| Crystal | Case | Functional | Remark | Thermochemical reaction threshold ΔE(0 K) [eV] |
|---|---|---|---|---|
| gas-phase dissociative ionization e⁻ + ZnMe(dmp) → ZnMe + dmp⁺ (rearranged) + 2 e⁻ | dmp: 3-dimethylaminopropyl | r²SCAN-D4//ωB97X-D3(BJ) | not checked against measurements | 8.24 |
| the gas-phase dissociative ionization e⁻ + SnMe2(SiH3) → SnMe(SiH3)⁺ (rearranged) + CH3 + 2 e⁻ | - | ωB97M-V//ωB97X-D3(BJ) | not checked against measurements | 8.84 |
| the gas-phase dissociative electron attachment e⁻ + TiHCl → TiH⁻ + Cl | - | ωB97M-V//ωB97X-D3(BJ) | not checked against measurements | 4.23 |
| gas-phase dissociative ionization e⁻ + BuPO3H2 → CH3CH2CH2CH2PO2OH⁺ (rearranged) + H + 2 e⁻ | parent molecule: butylphosphonic acid | PBE0-D3(BJ)//ωB97X-D3(BJ) | not checked against measurements | 12.18 |
| the gas-phase ion-pair formation e⁻ + CrOBr → CrO⁺ + Br⁻ + e⁻ | - | r²SCAN-D4//ωB97X-D3(BJ) | not checked against measurements | 8.89 |
| gas-phase dissociative ionization e⁻ + Hthd → (CH3)3CC(OH)CHCO + tBu⁺ + 2 e⁻ | parent molecule: 2,2,6,6-tetramethyl-3,5-heptanedione (enol) | B2GP-PLYP-D3(BJ)//ωB97X-D3(BJ) | this method's mean absolute error is over its lab check's limit | 10.21 |
| gas-phase dissociative ionization e⁻ + SiH2(OEt) → SiH(OEt) + H⁺ + 2 e⁻ | - | CCSD(T)//ωB97X-D3(BJ) | not checked against measurements | 15.89 |
| dissociative ionization of gaseous MoOF3 into MoF3 + O⁺ + 2 e⁻ by electron impact | - | B2GP-PLYP-D3(BJ)//ωB97X-D3(BJ) | not checked against measurements | 19.84 |
| the gas-phase dissociative electron attachment e⁻ + CuF → Cu + F⁻ | - | CCSD(T)//ωB97X-D3(BJ) | not checked against measurements | 0.91 |
| NCO⁻ formation from gaseous AlH2(NCO) by electron-induced ion-pair dissociation, leaving AlH2⁺ | - | PBE0-D3(BJ)//ωB97X-D3(BJ) | not checked against measurements | 9.00 |
| gas-phase dissociative electron attachment e⁻ + WEtCl5 → WEtCl4⁻ + Cl | - | PBE0-D3(BJ)//ωB97X-D3(BJ) | not checked against measurements | -0.85 |
| the gas-phase dissociative ionization e⁻ + WH2 → WH⁺ + H + 2 e⁻ | - | r²SCAN-D4//ωB97X-D3(BJ) | not checked against measurements | 11.04 |
| dissociative electron capture by gaseous SiH(SiH3)2 to give Si(SiH3)2⁻ and atomic hydrogen | - | PBE0-D3(BJ)//ωB97X-D3(BJ) | not checked against measurements | 0.96 |
| gas-phase dissociative electron attachment e⁻ + Co(MeCp)(CO) → Co(CO)⁻ + MeCp | - | r²SCAN-D4//ωB97X-D3(BJ) | not checked against measurements | 2.79 |
| gas-phase dissociative electron attachment e⁻ + Mn(MeCp)(CO)3 → Mn(MeCp)(CO)2⁻ + CO | - | ωB97M-V//ωB97X-D3(BJ) | not checked against measurements; the double hybrid and the other functionals disagree | 0.66 |
| the gas-phase dissociative ionization e⁻ + Se(NHMe)2 → Se(NHMe) + NHMe⁺ (rearranged) + 2 e⁻ | - | CCSD(T)//ωB97X-D3(BJ) | not checked against measurements | 8.13 |